Task: estimate the transition-state theory on HSE06-D3(BJ)//r2SCAN+rVV10 result for the reaction MoH(C5H5)2* + H2 → MoH2(C5H5)2* + H* (with that H on an atom that held the fragment) on amorphous SiO2 with 4.1 OH per nm², carrying the product of O-H* + MoCp2H2 → O-MoH(C5H5)2* + H2 (1.45 nm² cell, gas at 10 Pa) (remark: not checked against measurements; an approximate top, which may be no true saddle; one patch of a glass that a learned potential made; the precursor's own reaction is doubtful; the slab has a lower form).
Answer: activation energy of the reaction from the adsorbed state, from the local Arrhenius slope at 250 °C 1.23 eV, log10 of the rate constant from the adsorbed state in s⁻¹ at 250 °C -0.2 and log10(forward TOF / s⁻¹) at 250 °C, without the back reaction -7.4